First-principles data

Compound  System  Functional  Remark  Result
N adlayer on the Si-terminated TaSi₂(10-12) surface  1.53 nm² cell  rev-vdW-DF2  not checked against measurements  mean energy of formation per adsorbate from N₂(g) at 0.7 per nm² -1.39 eV; mean energy of formation per adsorbate from N₂(g) at 2.0 per nm² -1.34 eV
layer of Ti adatoms on the (0001) surface of Ti₅Si₃ with mixed Si-Ti termination  1.44 nm² cell  optB88-vdW//rev-vdW-DF2  not checked against measurements  ΔEf per adsorbate at 0.7 nm^-2 vs. Ti(s), mean 0.03 eV
CH₂CHCH₂ overlayer on Mo(110)  1.12 nm² cell  r2SCAN+rVV10//rev-vdW-DF2  -  mean energy of formation per adsorbate from CH₄(g) and H₂(g) at 0.9 per nm² 1.22 eV; mean energy of formation per adsorbate from CH₄(g) and H₂(g) at 1.8 per nm² 1.22 eV; mean energy of formation per adsorbate from CH₄(g) and H₂(g) at 2.7 per nm² 1.24 eV; mean energy of formation per adsorbate from CH₄(g) and H₂(g) at 3.6 per nm² 1.43 eV; mean energy of formation per adsorbate from CH₄(g) and H₂(g) at 4.5 per nm² 1.83 eV; mean energy of formation per adsorbate from CH₄(g) and H₂(g) at 5.3 per nm² 2.27 eV
OH overlayer on W(110)  1.14 nm² cell  optB88-vdW//rev-vdW-DF2  -  mean energy of formation per adsorbate from H₂O(g) and H₂(g) at 12.3 per nm² -1.30 eV; mean energy of formation per adsorbate from H₂O(g) and H₂(g) at 14.1 per nm² -1.26 eV; mean energy of formation per adsorbate from H₂O(g) and H₂(g) at 14.9 per nm² -1.16 eV
layer of I adatoms on the (100) surface of CoSi with mixed Co-Si termination  1.17 nm² cell  optB88-vdW//rev-vdW-DF2  not checked against measurements; at best metastable in rev-vdW-DF2  mean energy of formation per adsorbate from I2(g) at 7.7 per nm² -1.14 eV
CH adsorbed on Si-terminated tetragonal WSi₂(112)  1.24 nm² cell  optB88-vdW//rev-vdW-DF2  not checked against measurements; the surface itself rearranges  mean energy of formation per adsorbate from CH₄(g) and H₂(g) at 4.8 per nm² 0.92 eV; mean energy of formation per adsorbate from CH₄(g) and H₂(g) at 6.4 per nm² 0.99 eV; mean energy of formation per adsorbate from CH₄(g) and H₂(g) at 8.0 per nm² 1.08 eV; mean energy of formation per adsorbate from CH₄(g) and H₂(g) at 8.8 per nm² 1.12 eV; mean energy of formation per adsorbate from CH₄(g) and H₂(g) at 11.3 per nm² 1.51 eV
C-adatom-covered hexagonal MoSi₂(10-11) (Si-terminated)  1.07 nm² cell  optB88-vdW//rev-vdW-DF2  not checked against measurements; the surface itself rearranges  mean energy of formation per adsorbate from CH₄(g) and H₂(g) at 3.7 per nm² 1.82 eV; mean energy of formation per adsorbate from CH₄(g) and H₂(g) at 5.6 per nm² 1.77 eV; mean energy of formation per adsorbate from CH₄(g) and H₂(g) at 7.5 per nm² 1.94 eV; mean energy of formation per adsorbate from CH₄(g) and H₂(g) at 10.3 per nm² 2.13 eV; mean energy of formation per adsorbate from CH₄(g) and H₂(g) at 11.2 per nm² 2.19 eV
(CH₃)₃CN-covered Si-terminated Mo₅Si₃(110)  1.01 nm² cell  r2SCAN+rVV10//rev-vdW-DF2  not checked against measurements; the surface itself rearranges; at best metastable in rev-vdW-DF2; a forced packing, past saturation  integral formation energy per adsorbate at 6.0 nm⁻² coverage, vs. CH₄(g), NH₃(g) and H₂(g) 4.57 eV